Simulation summary

formula & space group & case & theory & remark & result \\
\hline
amorphous Ga2O3 & - & Ga atom (neighbours O at 1.92, 1.97, 1.97, 1.99 and 2.05 Å; H at 1.72 Å; nearest metal Ga at 2.69 Å; 1.72 Å from the defect) at interstitial H (charge -1; as H on metal; nearest metals Ga at 1.7 Å, Ga at 1.8 Å, Ga at 2.6 Å, Ga at 3.2 Å and Ga at 3.4 Å) & DFT (r2SCAN) & not checked against measurements; a learned potential made the glass; usually not the lowest form at this charge; without the cell's charged background, about 0.2 eV higher per unit of positive charge; with the core hole its sign may differ & Ga 1s BE shift (initial state only) vs. mean Ga BE of the defect-free film -0.74 eV; initial-state ΔBE(Ga 1s) vs. the same atom without the defect -0.20 eV \\
AlBrI$_3$(ads) → AlBrI$_2$(ads) + I(ads) on Al-terminated γ-TiAl(110) & - & - & harmonic transition-state theory on rev-vdW-DF2 & this method missed its lab check on barriers & log10(k$_f$/s⁻¹) at 200 °C 11.7; log10(k$_f$/s⁻¹) at 300 °C 11.8; log10(k$_f$/s⁻¹) at 400 °C 11.9; log10 of the reverse rate coefficient in s⁻¹ per surface site at 300 °C, for unit coverages of the reacting species 6.7 \\
substitutional S on Si sites at the (101) twin boundary of MnP-type NiSi & - & solute on the Si site 0.3 Å away from the interface plane, boundary area of 1.01 nm² per solute atom & DFT (r2SCAN) & not checked against measurements & solute binding energy relative to a substitutional site in bulk NiSi, negative if bound -0.31 eV \\
hydroxylated monoclinic ZrO$_2$($\bar{1}$11) facet bearing 4.5 bridging OH groups per square nanometer & - & reaction MoCl5 → MoCl4* + Cl*, supercell area 1.33 nm², p$_{gas}$ = 10 Pa & transition-state theory on optB88-vdW//r2SCAN+rVV10 & r2SCAN+rVV10 missed its lab check on sticking probabilities; an unconfirmed saddle; other bonds change too; the saddle may be that of another motion; with estimated vibrations & log10 of the reverse rate constant in s⁻¹ at 250 °C 7.0 \\
amorphous Ru$_{37}$Ta$_{37}$N$_{26}$ with one added Au atom & - & geometry-optimized from the largest cavities, site average & PBEsol on r2SCAN geometries & not checked against measurements; a learned potential made the glass & incorporation energy with respect to bulk Au 1.24 eV \\
bare tungsten(110) & - & MoOCl4 adsorbed on a full inhibitor layer of butanethiol (bound by BuSH → C4H9* + S* + ½ H2; 2.7 per nm²), supercell area of 1.48 nm² & transition-state theory on rev-vdW-DF2//r2SCAN+rVV10 & not checked against measurements; the inhibitors move aside, over an unknown barrier; with estimated vibrations & Arrhenius activation energy for molecular desorption (400 °C) 1.87 eV; base-10 logarithm of the rate constant for desorption of the intact molecule in s⁻¹ at 250 °C -0.1; base-10 logarithm of the rate constant for desorption of the intact molecule in s⁻¹ at 400 °C 4.0; base-10 logarithm of the rate constant for desorption of the intact molecule in s⁻¹ at 550 °C 6.5 \\
InGaZnO4 & P2/m & Mg on Zn's site next to Zn on Ga's site, Ga and Zn ordered in rows, charge 0, spin 1/2, about C1 symmetry, nucleus: O with 1 Mg at 2.00 Å and 3 In at 2.17 to 2.18 Å, 2.85 Å from the atom with the most spin & hybrid DFT (HSE06) & - & integrated p spin density inside the atomic PAW sphere 0.025 electrons \\
reaction Co(CO)* → Co* + CO* on Co/Si-terminated CoSi(100) precovered with 13.7 Si per nm² & - & A = 1.17 nm² & r2SCAN+rVV10//rev-vdW-DF2 & the same calculation in rev-vdW-DF2 missed its lab check on clean surfaces' barriers; an adsorbed state may be short-lived; the barrier may be too high, as the path starts above the reactants' lowest state; the saddle has no imaginary mode on a rigid slab; the slab's lower magnetic state isn't used & reverse activation barrier from the separately adsorbed products 0.32 eV \\
gaseous S(NEtMe) & - & name: (ethylmethylamido)sulfur & ωB97M-V//ωB97X-D3(BJ) & not checked against measurements & adiabatic ionisation potential (AIP) 7.56 eV \\
ZrCp2Cl2 adsorbed on α-cristobalite SiO2(101) with 4.9 single silanols per nm² & - & adsorbed as the whole molecule, 0.61 per square nanometre & r2SCAN+rVV10 & - & surface deformation energy 0.18 eV; deformation energy of the adsorbate 0.01 eV; adsorbate-slab interaction energy, excluding deformation energies -1.12 eV; nonlocal dispersion contribution to the adsorption energy -0.44 eV \\
adsorbate-free Si(001)-(2x1) & - & band of the bend of SiH bonded to C and two Si (the 3rd highest in wavenumber of 3 such; one mode per cell) at the reacting site after the step Si2H6(g) → Si2H5* + H* (at the two atoms of one dimer (bare Si and bare C)), simulation cell of 2.4 nm² & r2SCAN+rVV10 & not checked against measurements; this method's intensities are noisy on Si and Ge, and weak ones by twofold or more; the product may have lower forms & IR band intensity per simulation cell (electric field along the surface normal) 0.0 km/mol \\
bare NiAl(110) & - & Cl atom (bonded to Mo, and to Al of the surface; one of 4 alike) of intact adsorbed MoCl5, coverage 1.08 per nm² & RPBE ΔSCF on r2SCAN+rVV10 geometries & not checked against measurements; may be in another magnetic state & Cl 2p3/2 binding energy shift relative to Cl bonded to H in gas-phase HCl (work function of the adsorbate-free surface added) -4.70 eV \\
a-Si$_3$N$_4$ surface bearing 4.3 NH$_2$ groups and 4.3 NH groups per nm² & - & bis(cyclopentadienyl)dimethylhafnium adsorbed on a full inhibitor layer of acetic acid (bound by AcOH + NH2* → C2H3O2* + NH3; 4.3 per nm²), less one molecule per cell,, supercell area of 1.16 nm² & transition-state theory on rev-vdW-DF2//r2SCAN+rVV10 & not checked against measurements; one patch of a glass that a learned potential made; the slab has a lower form; with estimated vibrations & Arrhenius activation energy for molecular desorption (250 °C) 0.69 eV; base-10 logarithm of the rate constant for desorption of the intact molecule in s⁻¹ at 150 °C 9.5; base-10 logarithm of the rate constant for desorption of the intact molecule in s⁻¹ at 250 °C 11.1; base-10 logarithm of the rate constant for desorption of the intact molecule in s⁻¹ at 350 °C 12.2 \\
lithium aluminide & #227 & Al self-interstitial & RPBE + defect scattering theory & not checked against measurements; may not be converged with the cell's size; a host atom left its site as it relaxed; another form has nearly the same energy & residual resistivity per atomic percent in the dilute limit 36.5 μΩ cm per at.% \\
wurtzite indium nitride & - & Cu interstitial & r2SCAN with HSE06 band edges + a hydrogenic model with r2SCAN's band mass & an unsure finite-size correction; a lower state may be missing; less sure for a partly filled d or f shell; this method missed its lab check & (+/0) thermodynamic transition level above the valence band edge 0.67 eV; (+/0) thermodynamic transition level below the conduction band edge 0.01 eV \\
amorphous Al$_2$O$_3$ with one added Mg atom & - & ground-state site in each structural model, averaged over models & HSE06 on r2SCAN geometries & not checked against measurements; a learned potential made the glass; charge or spin leaves the guest in some cells; a charge between them is left out, as it didn't stay on the guest & (2+/0) thermodynamic transition level above the valence band edge 4.37 eV \\
an adlayer of TiCp on Si-terminated C54-TiSi2(111) & - & 1.82 nm² cell & rev-vdW-DF2 & not checked against measurements & mean formation energy per adsorbate at 3.9 per nm², against Ti(s), CH$_4$(g) and H$_2$(g) 3.70 eV \\
BaSnO$_3$ with the perovskite structure & - & P4/mmm phase, (001) film, biaxial strain of +2% & r2SCAN+rVV10 & not checked against measurements & effective coordination number of Sn 6; largest tin shift from the ideal position 0.00 angstrom; largest oxygen shift from the ideal position 0.00 angstrom \\
alpha-Al2O3 & R-3c & C on Al's site next to F on O's site, charge 0, C1 symmetry & DFT (r2SCAN) & - & interatomic distance d_C–O from the defect C, averaged over 3 adjacent O atoms 1.505 angstrom; interatomic distance d_F–Al from the defect F, averaged over 2 adjacent Al atoms 1.860 angstrom; net spin magnetic moment 0 Bohr magnetons \\
wurtzite Al$_{0.67}$Sc$_{0.33}$N doped with 8.33% B on the cation sites & - & (0001) film, +1% epitaxial strain, one Al$_{28}$Sc$_{16}$B$_4$N$_{48}$ SQS supercell & r2SCAN+rVV10 & not checked against measurements & v$_L$ along c at constant D 8.18 km/s \\
gas-phase dissociative ionization e⁻ + Rh(allyl)(CO) → Rh(allyl)⁺ + CO + 2 e⁻ & - & - & CCSD(T)//ωB97X-D3(BJ) & not checked against measurements & 0 K thermochemical threshold energy 8.97 eV \\
amorphous oxide with a metal composition of In:Ga:Zn = 3:1:2 & - & O atom (bonded to 1 In, 1 Ga and 1 Zn at 1.83 to 2.25 Å), pristine, quenched model 6 & DFT (r2SCAN) & such values missed their lab check; a learned potential made the glass & NQCC C_Q for ¹⁷O 5.26 MHz; η (EFG) 0.81 \\
acid attack by aqueous H$_3$O⁺ on the silicon nitride model cluster SiF$_3$-NHSiH$_3$ with hydrolysis of its Si–N bond & - & plus 3 explicit H2O, etchant conc. 1 M, proceeding associatively & B3LYP-D4/C-PCM & this method missed its lab check; probably too high, as the hydronium must stay beside the bond; ωB97M-V's Si-N barriers are far below those from measured etch rates & free energy rise between the two structures that determine the ωB97M-V barrier (25 °C) 51.0 kJ mol⁻¹ \\
trifluoroacetylacetone (enol) adsorbed on hydroxylated monoclinic HfO2(-111), with 2.3 terminal OH and 2.3 bridging OH per nm² & - & adsorbed as the whole molecule, 0.76 per square nanometre & r2SCAN+rVV10 & at best metastable, as a reacted form is lower in r2SCAN+rVV10 & surface deformation energy 1.37 eV; deformation energy of the adsorbate 1.74 eV; adsorbate-slab interaction energy, excluding deformation energies -4.57 eV; nonlocal dispersion contribution to the adsorption energy -0.55 eV \\